With r2SCAN, we obtain for Mg$_{2}$Ta$_{2}$O$_{7}$ (space group P$\bar{1}$, #2) (600 K) a cubic-to-harmonic force ratio in percent at classical thermal displacements of 20, a percentage contribution of four-phonon processes to the scattering of heat-carrying phonons of 16 and a tunnelling contribution as a percentage of thermal conductivity of 31.
Calculations on Fe$_{3}$Al$_{2}$Si$_{3}$ (space group P$\bar{1}$, #2) with r2SCAN (remark: without LO-TO splitting) yield an ω$_{max}$(Γ) of 601 cm⁻¹.